DFT-PBE predicts that vacancy-ordered double perovskite K2TiCl6 in Fm-3m has a lowest optical phonon frequency at Γ (imaginary shown as negative) of -32.72 cm⁻¹, an average ε_∞ of 3.203, a directionally averaged long-wavelength refractive index of 1.790 and a birefringence Δn (n_e − n_o) of 0.000.
Tersoff (force field) predicts that GeSi2 in C2/m (+2.4% [100] uniaxial strain) has a lowest optical phonon frequency at Γ (imaginary shown as negative) of 152.6 cm⁻¹.